Calculated properties

Q: What does a thermal average over PBEsol's bands (fitted to HSE06's) give for Ba4As2Te [I-42d] (carriers: electrons)?
A: The HSE06 conductivity effective mass of electrons is 0.568 m_e.